| Compound | Symmetry | Functional | Colour CIELAB (L*) | Colour CIELAB (a*) | Colour CIELAB (b*) | Colour CIELAB (C*) |
|---|---|---|---|---|---|---|
| Ca2Au3In6 | P-62m | r2SCAN | 82 | -3 | 2 | 3 |